[LAK on r²SCAN geometries] amorphous InGaZnO4 cooled from the melt at 270 K/ps, Zn atom (bonded to 4 O; 2.38 Å from the defect) at interstitial H (charge +1; as a hydroxyl; nearest metals Ga at 2.4 Å, Zn at 2.4 Å, Zn at 2.6 Å, Zn at 2.9 Å and Zn at 3.2 Å) (remark: such values missed their lab check; a learned potential made the glass): ⁶⁷Zn quadrupolar coupling constant C_Q = -20.6 MHz
[ωB97M-V/SMD//B3LYP-D4] Si–Si bond cleavage in the silicon cluster model SiH2(SiH3)-SiH3 by aqueous HO2⁻ with the O–O bond left intact, microsolvated by 3 extra waters, 1 mol/L etchant, associative route (remark: this method missed its lab check): electronic energy ΔE of the prereaction complex referenced to the free reactants = -29.5 kJ/mol, electronic energy change from the separated reactants to the first transition state (forming the Si-O bond) = -25.3 kJ/mol, electronic energy of formation of the first intermediate (adduct) from the isolated reactants = -34.9 kJ/mol, ΔE_elec of INT2 (bond broken, new group on the center) vs. separated reactants = 4.6 kJ/mol, electronic energy ΔE of the third TS (transfer of H) measured from the isolated reactants = 9.2 kJ/mol, ΔE_elec of the product complex vs. separated reactants = -110.2 kJ/mol
[DD-PBE0 on HSE06 geometries] 4H-CSi [P6_3mc], N_i-O_i complex, 4H polytype, charge 0, spin 1/2, about Cs symmetry, nucleus: N with 1 C at 1.35 Å and 2 Si at 1.72 to 1.83 Å, part of the defect and with the most spin (remark: this charge is never the stable one): ¹⁴N isotropic hyperfine coupling constant = 10.8 MHz, nitrogen-14 anisotropic hyperfine parameter (A∥ − a)/2 = 18.5 MHz, C_Q(¹⁴N) = -1.07 MHz, Voronoi atomic spin population ρ = 0.344 electrons
[rev-vdW-DF2//r²SCAN+rVV10] a-HfO2 with a surface OH coverage of 6.7 per nm², reaction [C6H5S]* + Hf(NMe2)4 → NMe2* + [C6H5S]Hf(NMe2)3 (Hf(NMe2)4 = tetrakis(dimethylamido)hafnium) at a full inhibitor layer of benzenethiol (bound by PhSH + OH* → C6H5S* + H2O; 4.2 per nm²), 1.19 nm² of surface per supercell (remark: not checked against measurements; one patch of a glass that a learned potential made): adsorbed-product state energy with respect to the isolated reactants = -0.60 eV, ΔE_rxn (separated reactants → separated products) = 0.08 eV
[transition-state theory on r²SCAN+rVV10] amorphous Al2O3 with 7.2 OH per nm², reaction O-[C4H12NSi]* + Mo(NMe2)4 → O-Mo(NMe2)3* + [C4H12NSi]NMe2 (Mo(NMe2)4 = tetrakis(dimethylamido)molybdenum) at a full inhibitor layer of bis(dimethylamino)dimethylsilane (bound by SiMe2(NMe2)2 + H* → SiC4H12N* + C2H7N; 1.8 per nm²), 1.11 nm² cell, gas at 10 Pa (remark: not checked against measurements; an unconfirmed saddle; its electronic state is in doubt; one patch of a glass that a learned potential made; the slab has a lower form; with estimated vibrations): log10 of the net turnover frequency in s⁻¹ at 150 °C, neglecting competing reactions = -29.5, log10 of the net turnover frequency in s⁻¹ at 250 °C, neglecting competing reactions = -24.9, log10 of the net turnover frequency in s⁻¹ at 350 °C, neglecting competing reactions = -21.7
[transition-state theory on optB88-vdW//r²SCAN+rVV10 (no better than guessing on published processes)] bare Ru(0001) versus amorphous SiO2 with 4.1 Si-CH3 per nm², initial uptake of tricarbonyl(trimethylenemethane)ruthenium after the inhibitor (dimethylamino)trimethylsilane (100 Pa; a layer with a one-molecule gap in each cell wherever it stays), 10 Pa precursor partial pressure (remark: r2SCAN+rVV10 missed its lab check on sticking probabilities; first steps on ideal surfaces, not a film's selectivity; one patch of a glass that a learned potential made; the slab may have a lower form; this approach missed its lab check on selectivity; uptake on Ru(0001) may be too high; uptake on methylated SiO2 may be too low): log10 of the uptake rate on Ru(0001) over that on methylated SiO2 (150 °C) = 15.5, log10 of the uptake rate on Ru(0001) over that on methylated SiO2 (250 °C) = 12.9, log10 of the uptake rate on Ru(0001) over that on methylated SiO2 (350 °C) = 11.2
[a collision-limit estimate on PBE0-D3(BJ)] gas-phase reaction SeMe(NH2) → SeMe + NH2 (remark: not checked against measurements): log10 of the upper limit to the high-pressure-limit rate constant (s⁻¹) at 200 °C = -8.3, log10 of the upper limit to the high-pressure-limit rate constant (s⁻¹) at 300 °C = -3.8, log10 of the upper limit to the high-pressure-limit rate constant (s⁻¹) at 400 °C = -0.6
[RPBE-D3//r²SCAN+rVV10] ZrF4 adsorbed on hydroxylated α-cristobalite SiO2(101) with 4.9 single Si–OH groups per nm², undissociated, 0.61 molecules/nm² (remark: the same calculation in r2SCAN+rVV10 missed its lab check): ΔE_ads (negative means binding) = -1.00 eV